First-principles data

At the DFT-PBEsol level, the neutral F vacancy (site 3 of 3) in triclinic AgHgF$_6$ (P$\bar{1}$) (32-atom supercell, referenced to the pure elements) shows a defect formation enthalpy ΔH$_f$ of 0.80 eV.
According to TM, a neutral Al-on-Au antisite in tetragonal Y$_3$Au$_2$Al (P4/mmm) (24-atom supercell, referenced to the pure elements) (remark: doubtful: it includes the strain energy of another functional's geometry) has a defect formation enthalpy ΔH$_f$ of 0.81 eV.
At the DFT-HSE06 level, the neutral Se vacancy in monoclinic Cu$_2$Ga$_2$SeTe$_3$ (C2) (32-atom supercell, referenced to the pure elements) (remark: doubtful: it includes the strain energy of another functional's geometry) shows a defect formation enthalpy ΔH$_f$ of 2.83 eV.
According to DFT-r2SCAN, the neutral Se vacancy (site 2 of 3) in a sheet of WMoSSe$_3$ (36-atom supercell, referenced to the pure elements) has a defect formation enthalpy ΔH$_f$ of 2.84 eV.
At the SevenNet-l3i5 (machine-learned potential) level, the neutral As vacancy (site 3 of 5) in monoclinic In$_6$As$_5$Sb (C2) (36-atom supercell, referenced to the pure elements) shows a defect formation enthalpy ΔH$_f$ of 1.82 eV.
According to DFT-r2SCAN, a neutral Cu-on-Pt antisite in orthorhombic Pt$_2$Cu$_5$Ge (Pbam) (32-atom supercell, referenced to the pure elements) has a defect formation enthalpy ΔH$_f$ of 0.95 eV.
According to DFT-HSE06, the neutral H vacancy in a sheet of VSe$_2$H (48-atom supercell, referenced to the pure elements) (remark: doubtful: it includes the strain energy of another functional's geometry) has a defect formation enthalpy ΔH$_f$ of -0.23 eV.
According to PET-OMat-S+D3(BJ) (machine-learned potential), the neutral vanadium vacancy in trigonal VCl$_3$ (P$\bar{3}$1m) (supercell of 24 atoms, under vanadium-rich conditions) has a defect formation enthalpy ΔH$_f$ of 3.22 eV.
At the DFT-HSE06 level, a neutral K vacancy in K2BaCuN6O12 (Fmmm) (44-atom cell, from the pure elements) (remark: doubtful: it includes the strain energy of another functional's geometry) shows a defect formation enthalpy ΔH$_f$ of 4.25 eV.
According to vdW-DF3-opt1, a neutral S vacancy (site 4 of 4) in NbWS2Se2 (Cm) (24-atom cell, from the pure elements) (remark: doubtful: it includes the strain energy of another functional's geometry) has a defect formation enthalpy ΔH$_f$ of 3.76 eV.
At the rVV10 level, the neutral Ag vacancy (site 2 of 3) in tetragonal Ba$_2$Ag$_4$SnGe$_3$ (P$\bar{4}$m2) (40-atom supercell, referenced to the pure elements) (remark: doubtful: it includes the strain energy of another functional's geometry) shows a defect formation enthalpy ΔH$_f$ of 0.90 eV.
According to DFT-r2SCAN, the neutral S vacancy (site 5 of 6) in monoclinic CdZn$_5$S$_6$ (Cm) (24-atom supercell, referenced to the pure elements) has a defect formation enthalpy ΔH$_f$ of 3.55 eV.